HfIr3 (Pm-3m), Mn substituting for Hf, 1 in 8
functional: PBEsol
substitution energy: 3.09 eV

Ga4SeS5 (P1)
functional: PBE+D4
calculated band gap: 1.32 eV

In2 Se4 Zn1 (#82), neutral In vacancy (site 2 of 2), -1% biaxial strain in the (001) plane, 35-atom supercell
functional: PBE
net spin moment of the cell: 1 μB
largest spin moment on one atom: 0.126 μB

β-Si$_3$N$_4$, N-site C (site 2 of 2), 1/24 substitution
functional: LAK
calculated widest gap near the Fermi level: 2.778 eV
calculated gap between filled and empty levels: 2.003 eV
observed: undoped Si3N4 (amorphous): band gap 5.0 eV (298 K)

Bi2 Mn1 Te4 (#166), isolated sheet, 2 monolayers
functional: r2SCAN+D3(BJ)
cleavage energy: 0.31 J/m²

Cl2 I1 Tl3 (#187)
functional: MACE-MPA-0 (machine-learned potential)
volume: 38.4 Å³ per atom

Mg3 O2 S2 Zn1 (#65)
functional: PBEsol
remark: doubtful: the cell and its end members may not have kept one structure
energy of mixing from Mg3ZnO4 and Mg3ZnS4 in the Cmmm structure: 320.7 meV/atom

O5 Ta2 (010) surface (#65), slab thickness = 13.0 Å
functional: PBE
ionization potential: 5.57 eV